DFT results

| Compound | Space group | System | Method | Remark | Voronoi spin population of the atom [electrons] |
|---|---|---|---|---|---|
| 4H-SiC | P6_3mc, No. 186 | Tc on the Si site (TcSi), 4H polytype, charge 0, spin 1/2, on the quasi-cubic site of Si, about C1 symmetry, nucleus: Si with 4 C at 1.88 to 1.90 Å, 3.02 Å from the atom with the most spin | r2SCAN on HSE06 geometries | - | 0.018 |
| baddeleyite-type HfO2 | - | Li–In defect pair (Li_i–In_Hf), charge +1, spin 1/2, about C1 symmetry, nucleus: Hf with 7 O at 2.05 to 2.24 Å, 3.56 Å from the atom with the most spin | DD-PBE0 on HSE06 geometries | - | -0.005 |
| diamond cubic Si | Fd-3m | Au on Si's site next to Se on Si's site, charge +1, spin 1, about C3v symmetry, nucleus: Si with 4 Si at 2.35 to 2.36 Å, 5.92 Å from the atom with the most spin, mean of 6 alike | PBEsol on HSE06 geometries | the ground state is unsure | 0.034 |
| monoclinic ZrO2 | - | N–F defect pair (NO–FO), charge -1, spin 1/2, on the O site with 4 Zr at a mean 2.21 Å and the O site with 3 Zr at a mean 2.09 Å, about C1 symmetry, nucleus: Zr with 7 O at 2.08 to 2.26 Å, 3.24 Å from the atom with the most spin | r2SCAN on HSE06 geometries | - | 0.168 |